* ligand redistribution GeCl₄(g) + Si₂H₆(g) → GeHCl₃(g) + SiH₃SiH₂Cl(g): transition-state theory with Eckart tunneling on ωB97M-V//ωB97X-D3(BJ) (remark: not checked against measurements) log₁₀ reaction probability per collision (100 °C, high-pressure limit) -28.2, log₁₀ reaction probability per collision (200 °C, high-pressure limit) -23.1, log₁₀ reaction probability per collision (300 °C, high-pressure limit) -19.8, log₁₀ reaction probability per collision (400 °C, high-pressure limit) -17.5
* gas-phase reaction Ru(EtCp)2 + C6H5OH → Ru(OC6H5)(EtCp) + EtCpH, second reactant: a molecular model of a phenolic hydroxyl; surface modeled: an oxidised carbon mask, or a resist; EtCpH: 1-ethylcyclopentadiene: transition-state theory with Eckart tunneling on ωB97M-V//ωB97X-D3(BJ) (remark: not checked against measurements) log₁₀ reaction probability per collision (100 °C, high-pressure limit) -32.1, log₁₀ reaction probability per collision (200 °C, high-pressure limit) -26.6, log₁₀ reaction probability per collision (300 °C, high-pressure limit) -23.1, log₁₀ reaction probability per collision (400 °C, high-pressure limit) -20.6
* bare W(110), reaction ethanedithiol → C2H5S2* + H* (ethanedithiol = 1,2-ethanedithiol), 1.13 nm² cell, gas at 10 Pa: transition-state theory on r2SCAN+rVV10 (remark: this method missed its lab check on sticking probabilities; an upper limit; no saddle was found) log10 of the reactive sticking probability at 250 °C 0.0
* bare Mo(110), reaction MoO2Cl2 → MoO2Cl* + Cl* at a full inhibitor layer of benzotriazole (bound by benzotriazole → C6H5N3*; 2.0 per nm²), less one molecule per cell,, 1.54 nm² cell, gas at 10 Pa: transition-state theory on optB88-vdW//r2SCAN+rVV10 (remark: not checked against measurements; an upper limit; with estimated vibrations) log10 of the reactive sticking probability at 400 °C 0.0
* gas-phase protolysis Rh(cod)Cp + CH3OH → Rh(CH3O)(cod) + CpH, cod: 1,5-cyclooctadiene: transition-state theory with Eckart tunneling on ωB97M-V//ωB97X-D3(BJ) (remark: this method missed its lab check on rates) log₁₀ reaction probability per collision (100 °C, high-pressure limit) -22.5, log₁₀ reaction probability per collision (200 °C, high-pressure limit) -18.7, log₁₀ reaction probability per collision (300 °C, high-pressure limit) -16.4, log₁₀ reaction probability per collision (400 °C, high-pressure limit) -14.8
* amorphous TiO₂ surface bearing 4.1 OH groups per nm², reaction [C2H5O]* + Hf(NMe2)4 → NMe2* + [C2H5O]Hf(NMe2)3 (Hf(NMe2)4 = tetrakis(dimethylamido)hafnium) at a full inhibitor layer of ethanol (bound by EtOH + OH* → C2H5O* + H2O; 4.1 per nm²), less one molecule per cell,, A = 1.46 nm², P = 10 Pa: transition-state theory on rev-vdW-DF2//r2SCAN+rVV10 (remark: not checked against measurements; a higher saddle may lie on the way; no saddle was found; one patch of a glass that a learned potential made; the products lie above the transition state; with estimated vibrations) log10 of the reactive sticking probability at 250 °C -0.9
* bare TiN(100) slab, reaction Mo(NtBu)2(NMe2)2 → Mo(NtBu)2(NMe2)* + NMe2* (Mo(NtBu)2(NMe2)2 = bis(tert-butylimido)bis(dimethylamido)molybdenum) at a full inhibitor layer of aniline (bound by aniline → C6H6N* + ½ H2; 4.5 per nm²), A = 1.78 nm², P = 10 Pa: transition-state theory on rev-vdW-DF2//r2SCAN+rVV10 (remark: not checked against measurements; from a constrained structure, not a true saddle; with estimated vibrations) log10 of the reactive sticking probability at 250 °C -61.2
* Al₂O₃ (amorphous, bare surface), reaction MoCl5 → MoCl4* + Cl*, A = 1.11 nm², P = 10 Pa: transition-state theory on rev-vdW-DF2//r2SCAN+rVV10 (remark: this method missed its lab check on sticking probabilities; an upper limit; no saddle was found; one patch of a glass that a learned potential made) log10 of the reactive sticking probability at 250 °C 0.0
* the gas-phase ligand exchange HfI4 + SiH3N(CH3)2 → Hf(N(CH3)2)I3 + SiH3I: transition-state theory with Eckart tunneling on ωB97M-V//ωB97X-D3(BJ) (remark: not checked against measurements) log₁₀ reaction probability per collision (100 °C, high-pressure limit) -10.9, log₁₀ reaction probability per collision (200 °C, high-pressure limit) -9.9, log₁₀ reaction probability per collision (300 °C, high-pressure limit) -9.2, log₁₀ reaction probability per collision (400 °C, high-pressure limit) -8.7
* gas-phase oxidative addition IrCp(CO) + H2O → IrHCp(OH)(CO): transition-state theory with Eckart tunneling on ωB97M-V//ωB97X-D3(BJ) (remark: this method missed its lab check on rates; needs a change of spin, so may be far slower; overstated, as the saddle lies below the reactants; may be far slower at low pressure; strong spin-orbit coupling is left out) log10 of the per-collision reaction probability for the singlet pathway at 100 °C in the high-pressure limit -1.9, log10 of the per-collision reaction probability for the singlet pathway at 200 °C in the high-pressure limit -2.6, log10 of the per-collision reaction probability for the singlet pathway at 300 °C in the high-pressure limit -3.0, log10 of the per-collision reaction probability for the singlet pathway at 400 °C in the high-pressure limit -3.2
* the gas-phase ligand exchange Si(CH3)3(N(CH3)2) + SiH2Cl2 → SiCl(CH3)2(N(CH3)2) + SiH2ClCH3: transition-state theory with Eckart tunneling on ωB97M-V//ωB97X-D3(BJ) (remark: not checked against measurements) log₁₀ reaction probability per collision (100 °C, high-pressure limit) -31.7, log₁₀ reaction probability per collision (200 °C, high-pressure limit) -26.4, log₁₀ reaction probability per collision (300 °C, high-pressure limit) -22.9, log₁₀ reaction probability per collision (400 °C, high-pressure limit) -20.4
* amorphous HfO₂ surface bearing 6.7 OH groups per nm², reaction OH* + CF3COOH → O2CCF3* + H2O, A = 1.19 nm², P = 10 Pa: transition-state theory on HSE06-D3(BJ)//r2SCAN+rVV10 (remark: r2SCAN+rVV10 missed its lab check on sticking probabilities; an upper limit; no saddle was found; one patch of a glass that a learned potential made; with estimated vibrations) log10 of the reactive sticking probability at 250 °C 0.0